DFT results

| Formula | Theory | Interfacial energy of the grain boundary [J m-2] | Excess free volume [Å] |
|---|---|---|---|
| second structure of the Σ13(320) grain boundary in Mo | PET-MAD (a learned potential) | 1.95 | 0.184 |
| second configuration of the Cu Σ5(310) GB | PET-MAD (a learned potential, grain ang: 20, relaxed ang: 14) | 1.29 | 0.267 |
| a Σ5(310) grain boundary in Ir | PET-MAD (a learned potential) | 1.54 | 0.381 |
| a (31-40) grain boundary in Ru | PET-MAD (a learned potential) | 1.55 | 0.246 |